r2SCAN+rVV10 gives NiCp2 adsorbed on bare monoclinic ZrO2(-111) (coverage 0.75 per nm², intact) a shortest bond from adsorbate C to surface Zr of 2.99 Å and a largest change in Ni-C bond length on adsorption of -0.018 Å.